{"compound": "Ce2PaS6", "space_group": "Immm", "method": "DFT-r2SCAN", "net magnetization [μB per atom]": 0.0}
{"compound": "Sn2RuMg8", "space_group": "Immm, orthorhombic", "method": "DFT-r2SCAN", "remark": "metallic, and in good metals electrons carry most of the heat", "Pugh's ratio B/G": 1.97, "v_l [km s⁻¹]": 4.65, "S-wave velocity V_S [km s⁻¹]": 2.56, "average speed of sound [km s⁻¹]": 2.85, "θ_D [K]": 306, "minimum lattice contribution to the thermal conductivity [W m⁻¹ K⁻¹]": 0.71}
{"compound": "Y2CrNiSi2C", "space_group": "Cm", "method": "DFT-r2SCAN", "mean Bader effective charge Q_B of Y [e]": 1.72, "mean Bader effective charge Q_B of Cr [e]": 0.57, "mean Bader effective charge Q_B of Ni [e]": -0.41, "mean Bader effective charge Q_B of Si [e]": -1.00, "mean Bader effective charge Q_B of C [e]": -1.59}
{"compound": "ZrTiS4", "space_group": "C2/m", "method": "r2SCAN+rVV10", "distance between the nearest titanium and sulfur atoms [angstrom]": 2.44, "distance between the nearest zirconium and sulfur atoms [angstrom]": 2.54}
{"compound": "AlIr5La2B2", "space_group": "P4/mbm, tetragonal", "method": "DFT-r2SCAN", "theoretical band gap [eV]": 0.0}
{"compound": "Pt2Y6Se3S", "space_group": "C2/m, monoclinic", "method": "DFT-r2SCAN", "lightness in the CIE L*a*b* color space": 57, "CIELAB a*": -7, "b*": 0.00, "CIELAB chroma C*": 7}
{"compound": "KSn2(AsO4)3", "space_group": "R-3c", "method": "DFT-HSE06", "theoretical E_g^dir [eV]": 4.17, "theoretical electronic band gap E_g with SOC included [eV]": 4.17, "theoretical lowest direct bandgap including spin-orbit interaction [eV]": 4.17}
{"compound": "Bi2Ag2Na3Rb", "space_group": "Pm, monoclinic", "method": "r2SCAN+rVV10", "E_form [eV/atom]": -0.3}
{"compound": "AuSn2Bi", "space_group": "Cmcm", "method": "r2SCAN+rVV10", "second-order elastic constant C44 [GPa]": 22.4, "second-order elastic constant C55 [GPa]": 11.2, "second-order elastic constant C66 [GPa]": 1.1}
{"compound": "K3LiCe3S8", "space_group": "R-3m", "method": "r2SCAN+rVV10", "basal-plane hole effective mass [m0]": 2.0, "c-axis hole effective mass [m0]": 4.6}
{"compound": "In8MgLa2", "space_group": "P4/mmm, tetragonal", "method": "DFT-r2SCAN", "volume [Å^3/atom]": 27}
{"compound": "ZrPdBaTe3", "space_group": "P2_1/m, monoclinic", "method": "r2SCAN+rVV10", "second-order elastic constant C44 [GPa]": 25.8, "second-order elastic constant C55 [GPa]": 23.3, "second-order elastic constant C66 [GPa]": 37.2, "second-order elastic constant C15 [GPa]": 1.8, "second-order elastic constant C25 [GPa]": -6.3, "second-order elastic constant C35 [GPa]": 4.3}
{"compound": "PbTi2C MAX phase", "method": "DFT-r2SCAN", "ratio of absorption cross-section to particle volume for a small sphere suspended in water at wavelengths of 400 to 700 nm [μm²/μm³]": 13, "ratio of absorption cross-section to particle volume for a small sphere suspended in water at wavelengths of 700 to 1350 nm [μm²/μm³]": 5.6}
{"compound": "CuNbTi2", "space_group": "P4/mmm, tetragonal", "method": "DFT-r2SCAN", "real permittivity ε′ at 633 nm": -4.2, "imaginary relative permittivity (2nk) at 633 nm": 25}
{"compound": "Al2PdLaGe", "space_group": "I4mm, tetragonal", "method": "DFT-r2SCAN", "number of electrons in occupied 3p states per Al atom": 2.0, "occupied Al 3p band centre relative to E_F [eV]": -3.40, "number of electrons in occupied 4s states per Ge atom": 1.3, "occupied Ge 4s band centre relative to E_F [eV]": -8.79, "number of electrons in occupied 4p states per Ge atom": 2.8, "occupied Ge 4p band centre relative to E_F [eV]": -3.03}
{"compound": "SnF4", "space_group": "I4/mmm", "method": "r2SCAN+rVV10", "electron effective mass m* [m0]": 0.57}